First-principles data

Compound  Symmetry  Case  Theory  Remark  Result
tetragonal Cu-Al compound CuAl<sub>2</sub>  I4/mcm, #140  freestanding 0.75-nm-thick (101)-oriented thin film, atomic layers: 12, termination: Al on Cu (both faces), unrelaxed first interlayer spacing: 0.34 Å, temperature: 300 K, current direction: [010]  r2SCAN  not checked against measurements  ballistic-limit G/W (chemical potential shift Δμ = +0.2 eV) 6.39 G₀/nm
hexagonal tantalum nitride TaN  P-6m2, #187  freestanding 1.3-nm-thick (0001)-oriented thin film, 9 atomic layers thick, Ta-terminated top and bottom, top side covered with 6.7 ordered Cl adatoms per nm², current in the [11-20] direction at 300 K  PBEsol + non-self-consistent spin-orbit coupling on rescaled r2SCAN geometries  not checked against measurements; a slightly lower magnetic state may exist; the adsorbed atoms are so close that they probably repel and overlap  G<sub>ball</sub>/W 4.52 G₀/nm; ballistic conductance per unit area 0.271 ×10¹⁵ S/m²; conductance per unit cross section relative to bulk in the ballistic limit 14.3; bulk-normalized conductivity (CRTA, same τ as bulk) 12.8
cubic Ru-Al compound RuAl  Pm-3m, #221  freestanding 1.12-nm-thick (111)-oriented thin film, 13 atomic layers thick, Al-terminated top and bottom, top side covered with 6.5 ordered O adatoms per nm², current in the [1-21] direction at 300 K  r2SCAN  not checked against measurements  G<sub>ball</sub>/W 7.98 G₀/nm; ballistic conductance per unit area 0.552 ×10¹⁵ S/m²; conductance per unit cross section relative to bulk in the ballistic limit 0.404; bulk-normalized conductivity (CRTA, same τ as bulk) 0.152; ballistic conductance relative to the clean film along the same crystal direction 0.787
cubic Al-Sc compound Al<sub>3</sub>Sc  Pm-3m, #221  freestanding 1.3-nm-thick (110)-oriented thin film, 9 atomic layers thick, Al-terminated top and bottom, top side covered with 4.2 ordered H adatoms per nm², current in the [1-10] direction at 300 K  PBEsol on rescaled r2SCAN geometries  not checked against measurements  G<sub>ball</sub>/W 7.87 G₀/nm; ballistic conductance per unit area 0.471 ×10¹⁵ S/m²; conductance per unit cross section relative to bulk in the ballistic limit 0.817; bulk-normalized conductivity (CRTA, same τ as bulk) 0.488; ballistic conductance relative to the clean film along the same crystal direction 1.08
tetragonal Al-Zr compound Al<sub>3</sub>Zr  I4/mmm, #139  freestanding 0.44-nm-thick (101)-oriented thin film, D0₂₃, 9 atomic layers, symmetric Al termination, cleaved 0.49 Å above the next Al plane, 300 K, transport along [010]  RPBE on rescaled r2SCAN geometries  not checked against measurements; the relaxation wasn't fully converged; functionals differ widely on its moments  G<sub>ball</sub>/W 3.24 G₀/nm; ballistic conductance per unit area 0.566 ×10¹⁵ S/m²; conductance per unit cross section relative to bulk in the ballistic limit 1.32; bulk-normalized conductivity (CRTA, same τ as bulk) 0.524
W  Im-3m  free-standing 0.67 nm thick (110) film, 3 atomic layers, with 7 O atoms/nm² adsorbed in an ordered layer on the top face, 300 K, current along [001]  r2SCAN  not checked against measurements  G<sub>ball</sub>/W 6.95 G₀/nm; ballistic conductance per unit area 0.800 ×10¹⁵ S/m²; conductance per unit cross section relative to bulk in the ballistic limit 0.913; bulk-normalized conductivity (CRTA, same τ as bulk) 0.568; ballistic conductance relative to the clean film along the same crystal direction 0.631
hexagonal Re  P6<sub>3</sub>/mmc, #194  freestanding 2.23-nm-thick (0001)-oriented thin film, 10 atomic layers thick, [1-100] transport direction, T = 300 K  RPBE on rescaled r2SCAN geometries  not checked against measurements  ballistic-limit G/W (chemical potential shift Δμ = -0.2 eV) 37.7 G₀/nm; ballistic-limit G/W (chemical potential shift Δμ = -0.1 eV) 33.4 G₀/nm; ballistic-limit G/W (chemical potential shift Δμ = +0.1 eV) 29.0 G₀/nm; ballistic-limit G/W (chemical potential shift Δμ = +0.2 eV) 27.9 G₀/nm
cubic Pt-Al compound PtAl<sub>2</sub>  Fm-3m, #225  freestanding 0.63-nm-thick (110)-oriented thin film, 3 atomic layers thick, [1-10] transport direction, T = 300 K  r2SCAN  not checked against measurements  G<sub>ball</sub>/W 5.79 G₀/nm; ballistic conductance per unit area 0.716 ×10¹⁵ S/m²; conductance per unit cross section relative to bulk in the ballistic limit 0.805; bulk-normalized conductivity (CRTA, same τ as bulk) 0.562